DFT results

Compound & Space group & Case & Theory & Remark & Maximum host-atom displacement [Å] \\
\hline
Mo2S3Se & Pmc21, no. 26 & Cu_i[0], calculated in a cell of 24 atoms & r²SCAN+D3(BJ) & - & 0.104 \\
NiAgCu2 & I4/mmm, no. 139 & H_i[0], calculated in a cell of 32 atoms & r²SCAN & - & 0.103 \\
NbPd14Al & P4/mmm, no. 123 & O_i[0], calculated in a cell of 32 atoms & r²SCAN & - & 0.311 \\
VCoPt14 & P4/mmm & neutral B interstitial, 32-atom cell & r²SCAN & - & 0.107 \\
Ni3TeO6-type Mn2FeWO6 & - & Cu_i[0], calculated in a cell of 40 atoms & r²SCAN & - & 0.457 \\
Ga2AlTe3 & C2/m, no. 12 & Xe_i[0], calculated in a cell of 36 atoms & r²SCAN+D3(BJ) & - & 1.398 \\
HfAs & R3m, no. 160 & Hf_i[0], calculated in a cell of 28 atoms & r²SCAN & - & 0.291 \\
Zr4SnS8 & R-3m, no. 166 & Zr_i[0], calculated in a cell of 26 atoms & r²SCAN & - & 0.345 \\
InAl5PAs5 & P1, no. 1 & In_i[0], calculated in a cell of 36 atoms & r²SCAN & - & 0.285 \\
Zr4AuGa & P4/mcc, no. 124 & Au_i[0], calculated in a cell of 24 atoms & r²SCAN & - & 0.581 \\
MnPd6Al & P4/mmm & neutral C interstitial, 32-atom cell & r²SCAN & - & 0.100 \\
SrZrCu10 & Pmmm, no. 47 & H_i[0], calculated in a cell of 24 atoms & r²SCAN & - & 0.087 \\
WPt12 & Im-3 & neutral C interstitial, 26-atom cell & r²SCAN & - & 0.096 \\
SrSnHf2O6 & R3, no. 146 & V_O[0] (next to 2 Hf), calculated in a cell of 30 atoms & HSE06 & - & 0.645 \\
PbBi3Fe3TiO12 & P1, no. 1 & V_O[0] (site 6 of 12), calculated in a cell of 40 atoms & r²SCAN & not the ground state & 0.226 \\
Ga8AsSb7 & Amm2 & neutral Ga interstitial, 32-atom cell & r²SCAN & - & 0.141 \\
Ti3Cu & Pm-3n, no. 223 & B_i[0], calculated in a cell of 32 atoms & r²SCAN & - & 0.697 \\
LuRhSn & P31m, no. 157 & Rh_Sn[0], calculated in a cell of 27 atoms & r²SCAN & - & 0.267 \\
Pb5Se4Te & I4/mmm, no. 139 & He_i[0], calculated in a cell of 30 atoms & r²SCAN & - & 0.192 \\
Ba2Pt6GaAs & R-3m, no. 166 & Ba_i[0], calculated in a cell of 30 atoms & r²SCAN & - & 1.526 \\
NbZn2Al & P4/mmm, no. 123 & N_i[0], calculated in a cell of 32 atoms & r²SCAN & - & 0.136 \\
W2CrS4Se2 & P3m1, no. 156 & Cr_i[0], calculated in a cell of 36 atoms & r²SCAN+rVV10 & - & 0.134 \\
Ba2Au3Zn4Sn & P-4m2, no. 115 & C_i[0], calculated in a cell of 30 atoms & r²SCAN & - & 0.985 \\
zinc metastannate (ZnSnO3) & R32, no. 155 & H_i[0], calculated in a cell of 40 atoms & r²SCAN & - & 0.290 \\
Ti3InS6 & R-3, no. 148 & Ti_i[0], calculated in a cell of 40 atoms & r²SCAN & - & 0.563 \\
Ca5TaN4F2 & Amm2, no. 38 & N_i[0], calculated in a cell of 36 atoms & r²SCAN & - & 0.633 \\
Sn2Si2CGe3 & Cmm2, no. 35 & V_Si[0] (next to 1 C), calculated in a cell of 32 atoms & r²SCAN & - & 0.481 \\
KIBr2 & R-3m, no. 166 & I_Br[0], calculated in a cell of 28 atoms & r²SCAN & - & 0.315 \\
ScBiSe & P4/nmm & neutral O interstitial, 24-atom cell & r²SCAN & - & 0.338 \\
TaNb2MoS8 & P-6m2, no. 187 & Nb_i[0], calculated in a cell of 48 atoms & r²SCAN+D3(BJ) & - & 0.134 \\
Na2Nb2Se3S & P3m1 & neutral H interstitial, 32-atom cell & r²SCAN & - & 0.073 \\
ZrPS & C2/m, no. 12 & Zr_i[0], calculated in a cell of 30 atoms & r²SCAN & - & 0.371 \\